Ag2SiS3 (#36), gallium dopant on a silicon site, sublattice concentration 1/6 | HSE06 | calculated widest DOS gap near the Fermi level EF 2.248 eV | calculated HOMO-LUMO gap 0.000 eV
TlCu3Se2(110) surface (#12), film thickness 11.1 Å | r2SCAN+SOC (remark: doubtful: it includes the strain energy of another functional's geometry) | surface energy σ 0.33 J/m^2
FeCo2Ni4 (#8) | MEAM (force field) | cell volume per atom 11.1 Å3/atom
ordered Ga0.75Al0.25As0.125Sb0.875 (#8) | WC | calculated HOMO-LUMO gap 0.141 eV
Co3Cu4(11-20) surface (#160), film thickness 3.7 Å | r2SCAN | mean distance to the closest neighbouring atom 2.364 angstrom | height difference between the highest and lowest nuclei in the film 2.457 angstrom | minimum atomic pair distance r_min 2.137 angstrom
MnAl3(100) surface (#136), film thickness 9.3 Å | HSE06 | calculated band gap 0.00 eV; vs experimental value: bulk MnAl3 (phase not stated): band gap 0 eV (metallic, no gap)
AlB2-type ZrB2 (#191), lanthanum dopant on a zirconium site, sublattice concentration 1/8 | PBEsol | substitutional energy 4.11 eV
GeSi11 (#157), neutral germanium-on-silicon antisite defect (site 4 of 5), 36-atom host supercell, Si-rich regime | SevenNet-l3i5 (machine-learned potential) | defect formation enthalpy ΔHf -0.31 eV
orthorhombic LaTaO4, rhodium dopant on a tantalum site, Rh doping level: 25% | mTASK | total magnetic moment per cell 2 μ_B | largest single-site spin moment (m_max) 1.125 μ_B
PdGeS3, gold dopant on a palladium site in a sheet, sublattice concentration 1/4 | LDA (remark: doubtful: it includes the strain energy of another functional's geometry) | substitutional energy 0.26 eV
AcSbOSe2 (#129), isolated sheet, layer count 1 | rVV10 | calculated min. direct gap 0.210 eV
W2Ag2CuAl3 (P4mm), V substituting for W (next to 4 Ag, 4 Al and 4 Cu), 1 in 8 | GAM (remark: doubtful: it includes the strain energy of another functional's geometry) | substitutional energy -1.44 eV
In5N2AsSb2 (Cm), (010) surface, 4.0 Å film | HSE06 | CBM depth below vacuum 3.40 eV
Pt2PdSn6 (P-3m1), (10-10) surface, 3.9 Å film | LDA | mean density of states in a window of roughly ±0.2 eV centred on EF 0.488 states/eV per atom
ordered Ga0.5Al0.5P(11-20) surface (#166), film thickness 9.6 Å | HSE06 | ionization energy 5.56 eV
Hf2PdSi2 (#127), zirconium dopant on a hafnium site, sublattice concentration 1/12 | SG4 | substitutional energy -0.18 eV